Crystal & Space group & Functional & Calculated energy band gap [eV] \\
\hline
Co2Ni4Cu & I4/mmm & r²SCAN & 0.00 \\